Calculated properties

Within rev-vdW-DF2, rhenium ditelluride in R3m is found to have a mean atomic volume of 26.0 Å³ per atom.

Within LDA, Al1 As1 In1 Sb1 in R3m is found to have a mean atomic volume of 28.2 Å³ per atom.